Relaxed structures from a DFT study of C on P's site at the P core of the Lomer edge dislocation in GaP (F-43m)

They can include metastable forms and reference structures, such as a clean host or a free molecule. Learned potentials proposed many of the starting structures, and made any amorphous part.

The defect in the dipole's cell (CGa280P279, net moment 1 μB), relaxed in r2SCAN:
560
Lattice="19.1433 -19.3605 -1.9294 19.1434 19.3605 1.9258 0 0 15.4207" pbc="T T T"
Ga 19.145 -17.296 -0.002
P 17.334 -15.869 -0.003
P 21.172 -15.919 -0.003
Ga 19.658 -11.77 -0.004
Ga 23.496 -11.806 -0.003
Ga 15.911 -11.668 -0.003
Ga 12.152 -11.531 -0.002
P 25.495 -10.457 -0.003
P 21.597 -10.388 -0.004
P 10.208 -10.267 -0.002
P 14.074 -10.265 -0.003
P 17.823 -10.332 -0.004
Ga 8.287 -6.421 0
Ga 12.123 -6.42 -0.003
Ga 15.876 -6.312 -0.004
Ga 19.603 -6.222 -0.003
Ga 23.461 -6.204 -0.003
Ga 27.385 -6.12 -0.003
Ga 31.319 -6.12 -0.002
P 10.206 -5.17 -0.001
P 6.457 -5.024 0.002
P 13.955 -5.022 -0.003
P 17.663 -4.844 -0.003
P 21.477 -4.825 -0.002
P 25.363 -4.763 -0.002
P 33.34 -4.764 -0.002
P 29.352 -4.649 -0.002
Ga 8.988 -1.198 0
Ga 11.417 -1.199 -0.001
Ga 5.312 -0.791 0.001
Ga 15.1 -0.792 -0.002
Ga 1.457 -0.712 0.001
Ga 18.959 -0.713 -0.001
Ga 22.849 -0.662 0
Ga 35.856 -0.661 -0.002
Ga 26.817 -0.531 0.009
Ga 31.889 -0.532 0.009
P 18.779 -18.646 1.925
Ga 21.393 -14.551 1.924
Ga 17.575 -14.508 1.921
P 23.407 -13.204 1.924
P 19.539 -13.138 1.923
P 15.837 -12.988 1.925
Ga 10.208 -8.975 1.919
Ga 14.068 -8.978 1.924
Ga 17.828 -8.994 1.924
Ga 21.605 -8.998 1.924
Ga 25.49 -9.023 1.925
Ga 29.352 -9.031 1.925
P 8.274 -7.709 1.927
P 12.142 -7.708 1.924
P 15.944 -7.627 1.925
P 19.695 -7.589 1.925
P 23.536 -7.61 1.925
P 27.42 -7.561 1.925
Ga 10.2 -3.894 1.927
Ga 6.563 -3.716 1.93
Ga 13.845 -3.714 1.924
Ga 17.476 -3.487 1.925
Ga 21.299 -3.449 1.925
Ga 25.241 -3.36 1.925
Ga 33.464 -3.36 1.925
Ga 29.352 -3.21 1.925
P 8.451 -2.437 1.927
P 11.956 -2.439 1.927
P 4.908 -2.129 1.928
P 15.505 -2.13 1.926
P 19.292 -2.065 1.926
P 23.154 -2.028 1.926
P 35.549 -2.028 1.924
P 27.163 -1.912 1.925
P 31.541 -1.913 1.925
Ga 7.856 1.829 1.927
Ga 12.555 1.826 1.927
Ga 3.874 2.014 1.927
Ga 16.54 2.013 1.927
Ga 20.415 2.064 1.927
Ga 24.232 2.129 1.927
Ga 34.471 2.128 1.923
Ga 27.867 2.799 1.924
Ga 30.835 2.799 1.926
P 10.21 2.98 1.927
P 5.987 3.326 1.926
P 14.427 3.323 1.928
P 18.387 3.44 1.928
P 22.225 3.492 1.927
P 25.799 3.791 1.925
P 32.903 3.789 1.924
C 29.351 4.055 1.922
Ga 8.27 7.416 1.927
Ga 12.146 7.416 1.927
Ga 16.062 7.553 1.928
Ga 19.901 7.589 1.927
Ga 23.648 7.693 1.927
Ga 27.407 7.831 1.926
P 10.208 8.882 1.927
P 14.064 8.903 1.927
P 17.962 8.971 1.928
P 21.736 9.028 1.927
P 25.486 9.096 1.926
Ga 23.68 13.047 1.928
Ga 19.956 13.139 1.927
Ga 16.099 13.157 1.927
P 18.083 14.535 1.927
P 21.895 14.516 1.927
Ga 29.351 5.165 3.551
Ga 12.118 -11.557 3.816
P 10.208 -10.261 3.848
P 14.052 -10.29 3.838
Ga 26.816 -0.532 3.841
Ga 31.889 -0.532 3.84
P 28.235 1.35 3.82
P 30.466 1.347 3.819
Ga 25.667 5.111 3.842
Ga 33.036 5.11 3.84
P 27.48 6.514 3.82
P 31.222 6.513 3.819
Ga 19.162 -17.299 3.852
P 17.36 -15.865 3.851
P 21.181 -15.918 3.852
Ga 19.655 -11.771 3.85
Ga 23.495 -11.806 3.851
Ga 15.907 -11.67 3.851
P 25.494 -10.457 3.852
P 21.595 -10.389 3.851
P 17.818 -10.333 3.852
Ga 8.288 -6.422 3.854
Ga 12.122 -6.421 3.851
Ga 15.876 -6.312 3.852
Ga 19.603 -6.222 3.852
Ga 23.461 -6.204 3.852
Ga 27.385 -6.12 3.852
Ga 31.319 -6.12 3.852
P 10.206 -5.17 3.854
P 6.458 -5.025 3.857
P 13.954 -5.024 3.852
P 17.663 -4.844 3.853
P 21.476 -4.825 3.853
P 25.363 -4.764 3.851
P 33.34 -4.764 3.851
P 29.352 -4.649 3.852
Ga 8.987 -1.199 3.855
Ga 11.418 -1.2 3.854
Ga 5.312 -0.792 3.856
Ga 15.1 -0.792 3.853
Ga 1.458 -0.713 3.855
Ga 18.958 -0.714 3.853
Ga 22.848 -0.662 3.852
Ga 35.856 -0.662 3.85
P 7.421 0.507 3.854
P 12.992 0.504 3.856
P 3.512 0.667 3.855
P 16.903 0.665 3.855
P 20.78 0.714 3.854
P 24.67 0.791 3.855
P 34.034 0.79 3.852
Ga 10.208 4.451 3.854
Ga 6.152 4.713 3.853
Ga 14.261 4.711 3.855
Ga 18.165 4.808 3.854
Ga 21.985 4.853 3.851
P 8.249 5.967 3.854
P 12.167 5.967 3.855
P 16.151 6.154 3.855
P 20.02 6.221 3.854
P 23.722 6.373 3.855
Ga 14.07 10.338 3.855
Ga 17.953 10.362 3.855
Ga 21.73 10.365 3.855
Ga 25.489 10.382 3.854
P 16.023 11.75 3.855
P 23.614 11.733 3.856
P 12.139 11.799 3.854
P 19.863 11.77 3.855
Ga 18.261 15.912 3.854
Ga 22.081 15.874 3.855
P 20.266 17.296 3.853
P 29.35 4.155 5.688
Ga 27.441 7.804 5.743
P 18.782 -18.645 5.78
Ga 21.395 -14.551 5.779
Ga 17.58 -14.506 5.779
P 23.408 -13.203 5.779
P 19.542 -13.137 5.779
P 15.834 -12.993 5.779
Ga 10.208 -8.977 5.777
Ga 14.059 -8.992 5.767
Ga 17.826 -8.995 5.779
Ga 21.604 -8.998 5.779
Ga 25.489 -9.023 5.78
Ga 29.352 -9.031 5.78
P 8.274 -7.712 5.781
P 12.141 -7.712 5.778
P 15.936 -7.636 5.775
P 19.694 -7.59 5.78
P 23.535 -7.61 5.779
P 27.42 -7.561 5.78
Ga 10.2 -3.896 5.783
Ga 6.563 -3.717 5.785
Ga 13.845 -3.715 5.779
Ga 17.475 -3.488 5.781
Ga 21.299 -3.449 5.78
Ga 25.242 -3.358 5.776
Ga 33.463 -3.358 5.776
Ga 29.352 -3.208 5.778
P 8.451 -2.438 5.782
P 11.955 -2.44 5.782
P 4.909 -2.13 5.783
P 15.504 -2.13 5.781
P 19.291 -2.066 5.781
P 23.154 -2.028 5.779
P 35.549 -2.028 5.778
P 27.164 -1.906 5.77
P 31.539 -1.906 5.769
Ga 7.858 1.829 5.782
Ga 12.552 1.826 5.782
Ga 3.881 2.014 5.782
Ga 16.533 2.013 5.782
Ga 20.397 2.061 5.781
Ga 24.19 2.128 5.779
Ga 34.513 2.127 5.776
Ga 27.72 2.591 5.767
Ga 30.98 2.591 5.766
P 10.21 2.98 5.782
P 5.99 3.327 5.781
P 14.423 3.324 5.783
P 18.377 3.441 5.782
P 22.199 3.496 5.782
P 25.766 3.781 5.772
P 32.936 3.779 5.77
Ga 8.27 7.416 5.782
Ga 12.146 7.416 5.782
Ga 16.063 7.553 5.783
Ga 19.904 7.589 5.782
Ga 23.652 7.691 5.78
P 10.208 8.882 5.782
P 14.065 8.903 5.782
P 17.964 8.97 5.783
P 21.74 9.027 5.783
P 25.507 9.071 5.767
Ga 23.68 13.047 5.784
Ga 19.956 13.138 5.783
Ga 16.099 13.157 5.782
P 18.083 14.535 5.782
P 21.895 14.516 5.783
Ga 19.164 -17.299 7.708
P 17.362 -15.865 7.707
P 21.182 -15.918 7.707
Ga 19.657 -11.77 7.707
Ga 23.496 -11.805 7.707
Ga 15.908 -11.673 7.707
Ga 12.14 -11.524 7.709
P 25.494 -10.456 7.708
P 21.596 -10.388 7.707
P 10.208 -10.258 7.709
P 14.07 -10.269 7.707
P 17.819 -10.334 7.707
Ga 8.288 -6.427 7.711
Ga 12.123 -6.426 7.708
Ga 15.869 -6.322 7.706
Ga 19.602 -6.222 7.707
Ga 23.46 -6.203 7.706
Ga 27.384 -6.121 7.707
Ga 31.32 -6.121 7.707
P 10.206 -5.174 7.709
P 6.46 -5.027 7.712
P 13.953 -5.026 7.707
P 17.657 -4.85 7.707
P 21.475 -4.825 7.707
P 25.363 -4.762 7.704
P 33.34 -4.762 7.705
P 29.352 -4.649 7.705
Ga 8.987 -1.199 7.71
Ga 11.418 -1.201 7.709
Ga 5.313 -0.792 7.71
Ga 15.099 -0.793 7.708
Ga 1.46 -0.714 7.71
Ga 18.956 -0.714 7.708
Ga 22.844 -0.665 7.707
Ga 35.86 -0.665 7.706
Ga 26.799 -0.562 7.705
Ga 31.906 -0.562 7.704
P 7.421 0.507 7.709
P 12.991 0.504 7.71
P 3.513 0.667 7.71
P 16.901 0.666 7.71
P 20.777 0.715 7.709
P 24.664 0.792 7.708
P 34.039 0.791 7.705
P 28.232 1.313 7.704
P 30.469 1.311 7.704
Ga 10.208 4.451 7.71
Ga 6.153 4.713 7.709
Ga 14.26 4.711 7.71
Ga 18.163 4.808 7.71
Ga 21.979 4.855 7.709
Ga 25.664 5.092 7.701
Ga 33.039 5.09 7.7
Ga 29.351 5.346 7.661
P 8.249 5.968 7.709
P 12.167 5.968 7.71
P 16.15 6.155 7.711
P 20.017 6.222 7.71
P 23.725 6.369 7.709
P 27.426 6.567 7.702
P 31.278 6.566 7.701
Ga 14.071 10.337 7.71
Ga 17.955 10.362 7.71
Ga 21.732 10.364 7.71
Ga 25.499 10.368 7.697
P 16.024 11.75 7.709
P 23.622 11.723 7.706
P 12.14 11.799 7.709
P 19.865 11.769 7.71
Ga 18.261 15.912 7.709
Ga 22.082 15.872 7.711
P 20.267 17.295 7.709
P 18.783 -18.646 9.635
Ga 21.395 -14.551 9.635
Ga 17.58 -14.506 9.636
P 23.408 -13.203 9.634
P 19.542 -13.137 9.635
P 15.834 -12.993 9.636
Ga 10.208 -8.978 9.642
Ga 14.06 -8.992 9.647
Ga 17.826 -8.995 9.634
Ga 21.605 -8.997 9.635
Ga 25.489 -9.022 9.635
Ga 29.352 -9.031 9.635
P 8.274 -7.712 9.64
P 12.141 -7.712 9.638
P 15.936 -7.636 9.639
P 19.694 -7.59 9.635
P 23.536 -7.608 9.635
P 27.42 -7.56 9.635
Ga 10.201 -3.896 9.636
Ga 6.563 -3.717 9.639
Ga 13.845 -3.715 9.633
Ga 17.474 -3.489 9.633
Ga 21.297 -3.45 9.635
Ga 25.236 -3.365 9.635
Ga 33.468 -3.365 9.635
Ga 29.352 -3.217 9.635
P 8.451 -2.439 9.637
P 11.955 -2.441 9.637
P 4.909 -2.13 9.638
P 15.504 -2.13 9.636
P 19.29 -2.067 9.635
P 23.152 -2.028 9.636
P 35.55 -2.028 9.634
P 27.16 -1.918 9.635
P 31.544 -1.918 9.635
Ga 7.858 1.828 9.637
Ga 12.552 1.826 9.637
Ga 3.881 2.014 9.637
Ga 16.532 2.012 9.637
Ga 20.395 2.061 9.637
Ga 24.184 2.124 9.636
Ga 34.519 2.122 9.634
Ga 27.707 2.585 9.635
Ga 30.994 2.584 9.635
P 10.21 2.98 9.637
P 5.991 3.327 9.636
P 14.423 3.324 9.638
P 18.376 3.441 9.638
P 22.197 3.495 9.637
P 25.761 3.779 9.636
P 32.941 3.777 9.634
P 29.351 4.137 9.634
Ga 8.27 7.416 9.637
Ga 12.146 7.417 9.638
Ga 16.062 7.554 9.638
Ga 19.901 7.59 9.638
Ga 23.651 7.688 9.637
Ga 27.42 7.838 9.636
P 10.208 8.882 9.637
P 14.065 8.904 9.638
P 17.962 8.971 9.639
P 21.739 9.026 9.638
P 25.489 9.092 9.637
Ga 23.687 13.037 9.638
Ga 19.957 13.138 9.637
Ga 16.1 13.157 9.636
P 18.084 14.535 9.637
P 21.901 14.51 9.637
Ga 19.162 -17.299 11.563
P 17.36 -15.866 11.563
P 21.181 -15.918 11.563
Ga 19.655 -11.771 11.563
Ga 23.495 -11.806 11.562
Ga 15.907 -11.67 11.564
Ga 12.118 -11.557 11.602
P 25.494 -10.457 11.563
P 21.595 -10.388 11.562
P 10.208 -10.262 11.571
P 14.052 -10.289 11.576
P 17.818 -10.333 11.562
Ga 8.288 -6.422 11.567
Ga 12.122 -6.421 11.564
Ga 15.876 -6.312 11.561
Ga 19.603 -6.222 11.562
Ga 23.461 -6.203 11.564
Ga 27.385 -6.12 11.563
Ga 31.319 -6.12 11.564
P 10.206 -5.17 11.565
P 6.458 -5.024 11.567
P 13.954 -5.023 11.562
P 17.663 -4.843 11.562
P 21.476 -4.825 11.563
P 25.364 -4.761 11.566
P 33.34 -4.762 11.566
P 29.352 -4.649 11.565
Ga 8.987 -1.2 11.565
Ga 11.418 -1.2 11.564
Ga 5.313 -0.792 11.566
Ga 15.099 -0.793 11.563
Ga 1.46 -0.714 11.565
Ga 18.956 -0.715 11.563
Ga 22.844 -0.665 11.564
Ga 35.86 -0.665 11.563
Ga 26.799 -0.562 11.566
Ga 31.906 -0.562 11.565
P 7.421 0.507 11.564
P 12.991 0.504 11.565
P 3.513 0.667 11.565
P 16.901 0.665 11.565
P 20.776 0.714 11.564
P 24.664 0.792 11.565
P 34.039 0.791 11.563
P 28.232 1.313 11.566
P 30.469 1.311 11.566
Ga 10.208 4.451 11.565
Ga 6.153 4.713 11.564
Ga 14.26 4.711 11.566
Ga 18.163 4.808 11.566
Ga 21.979 4.854 11.566
Ga 25.664 5.092 11.57
Ga 33.039 5.091 11.568
Ga 29.352 5.345 11.607
P 8.249 5.968 11.565
P 12.167 5.968 11.565
P 16.15 6.155 11.566
P 20.017 6.222 11.566
P 23.725 6.369 11.566
P 27.426 6.567 11.571
P 31.277 6.566 11.57
Ga 14.071 10.338 11.565
Ga 17.954 10.363 11.566
Ga 21.731 10.364 11.566
Ga 25.498 10.368 11.576
P 23.622 11.724 11.57
P 12.14 11.8 11.565
P 16.023 11.752 11.566
P 19.865 11.77 11.565
Ga 18.262 15.911 11.564
Ga 22.083 15.872 11.563
P 20.268 17.294 11.563
P 18.779 -18.645 13.491
Ga 21.393 -14.551 13.491
Ga 17.575 -14.508 13.493
P 23.407 -13.204 13.49
P 19.539 -13.139 13.491
P 15.836 -12.988 13.49
Ga 10.207 -8.975 13.499
Ga 14.068 -8.978 13.489
Ga 17.828 -8.994 13.489
Ga 21.605 -8.998 13.49
Ga 25.49 -9.023 13.49
Ga 29.352 -9.031 13.491
P 8.274 -7.708 13.494
P 12.142 -7.708 13.491
P 15.944 -7.627 13.488
P 19.695 -7.589 13.49
P 23.536 -7.61 13.49
P 27.42 -7.561 13.491
Ga 10.201 -3.894 13.492
Ga 6.563 -3.716 13.495
Ga 13.845 -3.714 13.489
Ga 17.476 -3.486 13.49
Ga 21.299 -3.449 13.491
Ga 25.242 -3.358 13.495
Ga 33.463 -3.358 13.495
Ga 29.352 -3.208 13.492
P 8.451 -2.437 13.493
P 11.956 -2.439 13.493
P 4.908 -2.129 13.493
P 15.505 -2.129 13.491
P 19.292 -2.065 13.492
P 23.154 -2.028 13.492
P 35.549 -2.027 13.491
P 27.165 -1.905 13.501
P 31.54 -1.906 13.5
Ga 7.858 1.828 13.492
Ga 12.553 1.826 13.493
Ga 3.881 2.014 13.492
Ga 16.533 2.012 13.492
Ga 20.397 2.061 13.492
Ga 24.19 2.128 13.494
Ga 34.514 2.126 13.492
Ga 27.72 2.591 13.505
Ga 30.982 2.59 13.502
P 10.21 2.98 13.492
P 5.99 3.327 13.491
P 14.423 3.323 13.494
P 18.377 3.441 13.493
P 22.199 3.495 13.493
P 25.766 3.781 13.499
P 32.937 3.779 13.496
Ga 8.27 7.416 13.492
Ga 12.146 7.416 13.493
Ga 16.063 7.553 13.494
Ga 19.903 7.589 13.494
Ga 23.652 7.691 13.494
Ga 27.442 7.804 13.53
P 10.208 8.882 13.492
P 14.065 8.904 13.493
P 17.963 8.971 13.494
P 21.74 9.027 13.493
P 25.507 9.071 13.506
Ga 23.68 13.047 13.492
Ga 19.955 13.139 13.493
Ga 16.099 13.158 13.494
P 18.083 14.536 13.492
P 21.895 14.517 13.492
P 29.351 4.154 13.58
P 7.42 0.508 15.419
P 12.992 0.504 15.421
P 3.512 0.667 15.42
P 16.903 0.666 15.42
P 20.781 0.715 15.42
P 24.67 0.791 15.419
P 34.034 0.79 15.416
Ga 10.208 4.451 15.42
Ga 6.152 4.713 15.419
Ga 14.261 4.711 15.421
Ga 18.165 4.808 15.421
Ga 21.985 4.853 15.423
Ga 25.667 5.11 15.429
Ga 33.036 5.109 15.427
P 8.249 5.967 15.42
P 12.167 5.967 15.42
P 16.151 6.154 15.421
P 20.019 6.221 15.422
P 23.723 6.374 15.419
Ga 14.07 10.338 15.421
Ga 17.953 10.362 15.421
Ga 21.73 10.365 15.42
Ga 25.49 10.382 15.419
P 16.023 11.75 15.421
P 23.614 11.733 15.419
P 12.14 11.799 15.42
P 19.863 11.77 15.42
Ga 18.261 15.912 15.42
Ga 22.081 15.874 15.42
P 20.266 17.296 15.419
P 28.236 1.35 15.451
P 30.467 1.348 15.45
P 27.48 6.513 15.452
P 31.224 6.513 15.451
Ga 29.352 5.165 15.715
